compound & space group & system & functional & remark & result \\
\hline
AlN & #186 & (0001) cleavage, wurtzite structure, with a stepped cut in a cell of 6.21 × 6.21 Å at 60° & r²SCAN+rVV10 on r²SCAN geometries & not checked against measurements; may depend on the slab's thickness & relaxed work of separation W_sep for the lowest-energy structure found with r2SCAN (both surfaces combined) 6.41 J m⁻² \\
dangling bond on a silicon atom with two nitrogen and one oxygen nearest neighbors, in the vicinity of the Si₄O₅N₂/Si(001) interface & - & 4.1 Å into the amorphous Si4O5N2 from interface 1, total charge 0, reaction: Si-H + HCl → Si-Cl + H2 & r2SCAN meta-GGA & one path at one site in one model; not checked against measurements & forward reaction barrier 0.63 eV; reverse activation energy 0.64 eV; reaction energy -0.01 eV \\
CrF₃(01-12) (5-fold-coordinated site) & - & reaction Cr* + 3 F* + Hhfac(g) → Cr vacancy + CrF2(hfac)(g) + HF(g) at a top Cr atom (originally bonded to 5 F), 1.27 nm² cell & HSE06-D3(BJ)//r²SCAN+rVV10 & r2SCAN+rVV10 missed its lab check on which materials etch; includes a rearrangement of the surface & overall ΔE per removed atom 5.35 eV \\
MgCl2(10-14) & - & ligand transfer Cl* + Htfac → tfac* + HCl (tfac = trifluoroacetylacetonate), which hands tfac to a top Mg atom (originally bonded to 5 Cl), 1.56 nm² cell & RPBE//r²SCAN+rVV10 & r2SCAN+rVV10 missed its lab check on barriers; a higher saddle may lie on the way; a lower path may exist; the saddle may be that of another motion & activation energy E_a, referenced to the adsorbed state 0.71 eV; E_TS − E_separated reactants 0.67 eV; energy barrier of the back reaction from the adsorbed products 0.01 eV \\
Ni₃Si & #221 & Mg-on-Ni substitution, rich limits set by the pure elements or spontaneous vacancies, ignoring other compounds & optB86b-vdW on r²SCAN geometries & not checked against measurements & solution energy of Mg under Ni-rich conditions, relative to bulk Mg 0.75 eV; solution energy of Mg under Si-rich conditions, relative to bulk Mg 0.15 eV \\
amorphous Ga-Zn mixed oxide with a molar Ga-to-Zn ratio of 1:1 & - & Ga atom (bonded to 4 O; 2.84 Å from the defect) at interstitial H (charge -1; as H on metal; nearest metals Zn at 1.6 Å, Zn at 1.8 Å, Ga at 2.8 Å, Zn at 2.9 Å and Zn at 2.9 Å) & HSE06 on r²SCAN geometries & such values missed their lab check; a learned potential made the glass; usually not the lowest form at this charge & ⁷¹Ga NMR quadrupolar coupling parameter C_Q 18.7 MHz \\
Rh(cyclo[C(CH₂)CHCHCHCH])(chd)* → Rh(chd)* + cyclo[C(CH₂)CHCHCHCH]* on Rh(100) & - & chd: 1,3-cyclohexadiene & harmonic transition-state theory on r²SCAN+rVV10//rev-vdW-DF2 & the same calculation in rev-vdW-DF2 missed its lab check on barriers & log10 k_b (s⁻¹ per site, unit coverages) at 300 °C 10.2 \\
MgO & - & N-Ti pair (N_O–Ti_Mg), charge -1, spin 1, about C2 symmetry, nucleus: O with 6 Mg at 2.06 to 2.14 Å, 4.71 Å from the atom with the most spin, mean of 2 alike & HSE06 hybrid DFT & - & isotropic part of the ¹⁷O hyperfine tensor -0.93 MHz; electron–nuclear dipolar coupling constant T for ¹⁷O (A∥ = A_iso + 2T) -0.15 MHz; ¹⁷O quadrupolar coupling constant C_Q 0.45 MHz; asymmetry parameter η 0.38; N↑ − N↓ in the atom's Voronoi cell 0.001 electrons; local p-channel spin population (PAW-sphere projection) 0.001 electrons \\